DFT results

r2SCAN+rVV10 gives SbOF₃ [Immm, No. 71] an electron mass within layers of 0.44 m_e, an electron density of states mass of 0.56 m_e, an effective density of conduction states at 300 K of 1.1e+19 per cm³, a hole mass of 5.6 m_e, a hole mass within layers of 3.8 m_e and a hole density of states mass of 24 m_e.

r2SCAN meta-GGA gives In₂PaNbO₈ (indium protactinium niobium oxide) [Cmmm, No. 65] an electron effective mass of 2.00 m_e.